## amorphous Al<sub>2</sub>O<sub>3</sub> surface bearing 7.2 OH groups per nm², reaction O-H* + MoO2Br2 → O-MoO2Br* + HBr at a full inhibitor layer of bis(dimethylamino)dimethylsilane (bound by SiMe2(NMe2)2 + H* → SiC4H12N* + C2H7N; 1.8 per nm²), 1.11 nm² cell, gas at 10 Pa
transition-state theory on optB88-vdW//r2SCAN+rVV10 results
remark: not checked against measurements; an unconfirmed saddle; one patch of a glass that a learned potential made; the slab has a lower form; with estimated vibrations
k<sub>B</sub> T² d ln k/dT for the reaction from the adsorbed state at 400 °C: 0.86 eV
log10 k<sub>fwd</sub> (k<sub>fwd</sub> in s⁻¹, adsorbed reactant) at 400 °C: 6.8
lg of the reactive collision probability at the surface at 400 °C: -2.0

## gas-phase reaction AlEt2Cl + NH3 → AlEtCl(NH2) + C2H6
CCSD(T)//PBE0-D3(BJ) results
remark: not checked against measurements
heat of reaction at 298 K (ΔH, negative if exothermic): -105.4 kJ/mol